Simulation summary

1. zircon-type ZrSiO4, oxygen vacancy, charge -1, spin 1/2, about Cs symmetry, nucleus: O with 1 Si at 1.68 Å and 2 Zr at 2.16 to 2.21 Å, 4.36 Å from the atom with the most spin: PBEsol on HSE06 geometries ¹⁷O Fermi contact term 2.67 MHz, ¹⁷O axial hyperfine parameter b with A∥ = a + 2b 0.18 MHz, quadrupolar coupling constant χ of oxygen-17 -2.46 MHz, spin density integrated over the atom's Voronoi cell 0.003 electrons
2. (0001)-oriented β-phase Si3N4 with surface densities of 6.0 F/nm² and 6.0 NH/nm², onto which 0.7 HF/nm² have then adsorbed, in-plane supercell area: 1.50 nm2: r²SCAN+rVV10 (remark: from a provisional projection) arithmetic mean of the H-F ICOHP over added H atoms bonded to 1 F -9.50 eV, mean ICOBI per H–F bond, added H with 1 F neighbours 0.67
3. Mo(110) with adsorbed SiH2Cl: RPBE//rev-vdW-DF2 (remark: the same calculation in rev-vdW-DF2 missed its lab check; some starts fell apart, so it may be short-lived) E_f [SiH4(g)/HCl(g)/H2(g) reference] -2.33 eV
4. a-SiO2 (4.1 OH/nm²), reaction Mo(cht)(CO)3 → Mo(cht)(CO)2* + CO (Mo(cht)(CO)3 = tricarbonyl(cycloheptatriene)molybdenum) at a full inhibitor layer of (dimethylamino)trimethylsilane (bound by SiMe3(NMe2) + H* → SiC3H9* + C2H7N; 2.8 per nm²), 1.45 nm² supercell, gas pressure 10 Pa: transition-state theory on rev-vdW-DF2//r²SCAN+rVV10 (remark: not checked against measurements; a spectator ligand has slipped on or left its metal; from a constrained structure, not a true saddle; one patch of a glass that a learned potential made; the slab has a lower form; with estimated vibrations) decadic logarithm of the rate coefficient in s⁻¹ for reaction out of the adsorbed state at 250 °C -18.6
5. cleavage of the NiH–H bond in gas-phase NiH2: r²SCAN-D4//ωB97X-D3(BJ) (remark: not checked against measurements; a ground state's spin is unsure) bond dissociation energy (BDE) at 0 K 2.21 eV
6. Br⁻ production by DEA to gas-phase GaH2Br with GaH2 as the neutral fragment: CCSD(T)//ωB97X-D3(BJ) (remark: not checked against measurements) thermochemical reaction threshold ΔE(0 K) 0.70 eV
7. clean W(110) surface, reaction Mo(C6H6)2 → Mo(C6H6)* + C6H6* at a full inhibitor layer of acetic acid (bound by AcOH → C2H3O2* + ½ H2; 7.4 per nm²), less one molecule per cell,, 1.48 nm² supercell, gas pressure 10 Pa: transition-state theory on r²SCAN+rVV10 (remark: not checked against measurements; a lower path may exist; a structure isn't fully relaxed; a surface atom is drawn up, over an unknown barrier; from a constrained structure, not a true saddle; the final products' energy is unknown; the inhibitors move aside, over an unknown barrier; with estimated vibrations) log10(r_net / s⁻¹) per site at 150 °C, competing reactions neglected -100.5, log10(r_net / s⁻¹) per site at 250 °C, competing reactions neglected -81.6, log10(r_net / s⁻¹) per site at 350 °C, competing reactions neglected -68.7
8. aqueous reaction HOOCCOOH + In(OH)2(OGa(OH)2(H2O))(H2O) → Ga(OH)2(OC(O)(C(O)(OH)))(H2O) + In(OH)3(H2O), undissociated species, c = 1 mol/L, pure H2O as implicit solvent only: ωB97M-V/SMD//B3LYP-D4 (remark: checked against only a few measurements) ΔG of reaction (25 °C) 9.4 kJ/mol, change in electronic energy on reaction 26.6 kJ/mol
9. crystalline Si(001) with a nitrided SiO2 overlayer, O atom (bonded to 2 Si at 1.60 to 1.68 Å with an angle of 154°; 2.5 Å from the defect's centre; 0.3 Å into the amorphous SiO2 from the interface) at a regular Si-Si bond with added F (charge -1; 1.2 Å into the Si from the interface) in a stack: PBEsol ΔSCF on HSE06 geometries (remark: atoms' shifts narrowly missed their lab check; one small model of the interface; atoms move off their sites) O 1s core-electron binding energy shift (ΔCEBE), zeroed at the interior average of the amorphous SiO2 film without the defect -1.45 eV, oxygen 1s chemical shift excluding final-state screening, referred to the average photoemission line inside the amorphous SiO2 film without the defect -0.44 eV, final-state term in ΔE_B(O 1s), taking the interior mean of the defect-free amorphous SiO2 as zero -1.01 eV
10. monoclinic HfO2, nickel-for-hafnium substitution, spin state with total moment 2 μB for defect charge -2 and 1 μB for defect charge -3: DD-r²SCAN (remark: one vibration describes it poorly; from an extrapolated curve; such values missed their lab check) dimensionless Huang–Rhys coupling constant S for the defect relaxing in charge state -3 from its charge -2 geometry 72
11. a shorted capacitor of polar (Pca21) Hf0.5Zr0.5O2 (001) between W(110) electrodes, 8 cation planes thick, ordered alloy, bcc W strained to fit the film, abrupt single-domain model, polarization counted from cubic fluorite, with 1/2 O removed for each outermost cation at its top interface, polarized away from the top interface, at the interface that the polarization points toward: r²SCAN+rVV10 (remark: not checked against measurements) number of contacts per unit area between film O and electrode W atoms 8.8 per nm², minimum O(film)–W(electrode) interatomic distance d_min 2.02 angstrom, average O–W contact length (O in the film, W in the electrode) 2.09 angstrom, number of contacts per unit area between film Zr and electrode W atoms 15.1 per nm², minimum Zr(film)–W(electrode) interatomic distance d_min 2.82 angstrom, average Zr–W contact length (Zr in the film, W in the electrode) 3.26 angstrom
12. ZrHfO4 [No. 7], carbon-for-oxygen substitution neighboring an interstitial hydrogen atom, polar orthorhombic phase, Hf and Zr in alternate (001) planes, charge -3, at a 4-fold site of O, C1 symmetry, atom: the defect's C, with 2 Zr and 2 Hf as neighbours: DFT-r2SCAN (remark: the structure may be metastable in r2SCAN) largest eigenvalue of the on-site force-constant matrix (all other atoms held fixed) 26.9 eV/Å², on-site IFC (intermediate axis, other atoms fixed) 22.0 eV/Å², self-force constant along the softest principal axis with the rest of the lattice frozen 18.7 eV/Å²
13. AlN [No. 186], cleavage through a sheet of B on Al sites in the (10-10) plane, WZ phase, B coverage of the plane 1.62 nm⁻² = 1 per 4 primitive surface cells, cell charge q = 0, interlayer distance at the cut 1.79 Å, both surfaces Al–N terminated: r²SCAN+rVV10 on r²SCAN geometries (remark: not checked against measurements) change in the work of rigid separation from the pure host value, per boron atom -0.36 eV, σ_max of the rigid traction–separation curve (estimated at the r²SCAN peak position) 45.4 GPa, relative shift of the maximum traction from the pure-crystal value, estimated at the opening of maximum traction in r2SCAN 0.0 %
14. polar Pca2₁ phase of Hf0.5Zr0.5O2 with 12.5 cat.% La and F on 6.25% of anion sites, stress-free, one Hf14Zr14La4O60F4 SQS, homogeneous ferroelectric reversal, oxygen shifting across the cation planes via the Pbcm phase: r²SCAN+rVV10 transition-state volume per cation 34.64 Å^3, theoretical electronic band gap (at the transition state) 4.20 eV
15. a-Ir80B20, prepared by the melt-quenching technique: DFT-PBEsol (remark: a learned potential made the glass) minimum B–B nearest-neighbour separation 1.83 angstrom, closest B···Ir contact 2.04 angstrom, minimum Ir–Ir nearest-neighbour separation 2.52 angstrom
16. isolated neutral F–Y diatomic system, ΔE = E_pair − ΣE_atom, lowest electronic state identified: scalar-relativistic Hartree-Fock (remark: not checked against measurements) potential energy of interaction with the atoms 0.15 Å apart 11531.1 eV, potential energy of interaction with the atoms 0.2 Å apart 6783.5 eV, potential energy of interaction with the atoms 0.25 Å apart 4287.0 eV, potential energy of interaction with the atoms 0.3 Å apart 2812.7 eV, potential energy of interaction with the atoms 0.35 Å apart 1914.1 eV, potential energy of interaction with the atoms 0.4 Å apart 1350.3 eV